First-principles data

SnSi2Ge3 (space group Imm2), (010) surface, 12.1 Å film, hydrogen-capped by HSE06@PBE -> valence band maximum below the vacuum level 4.47 eV